- amorphous SiO2 with 4.1 OH per nm², reaction O-[C10H23Si]* + MoCl5 → O-MoCl4* + [C10H23Si]Cl at a full inhibitor layer of (dimethylamino)dimethyl(octyl)silane (bound by SiMe2(nOct)(NMe2) + H* → SiC10H23* + C2H7N; 2.8 per nm²), less one molecule per cell,, 1.45 nm² cell: r2SCAN+rVV10 (remark: one patch of a glass that a learned potential made; the reference layer relaxed to a lower form; the slab has a lower form) Bader charge on the reacting O atom in the transition state -1.56 e, Bader charge on the reacting Si atom in the transition state 2.90 e, Bader charge on the reacting Mo atom in the transition state 2.16 e, Bader charge on the reacting Cl atom in the transition state -0.53 e